Simulation summary

crystal	space group	case	theory	remark	result
Ba3SnO4	-	sheet, +2% uniaxial strain along a shortest lattice vector	DFT-PBE	-	energy relative to the unstrained cell 1.340 meV/atom; uniaxial stress, positive in tension 0.485 N/m
Pt3NiSi4	Pmc21	+1.5% biaxial strain in the (001) plane	DFT-PBE	doubtful	energy relative to the unstrained cell 5.089 meV/atom